First-principles data

RuMo$_{4}$Nb$_{5}$ in P4/mmm, (101) surface plane, 12.5 Å thick layer | r²SCAN | γ$_{surf}$ 3.12 J m-2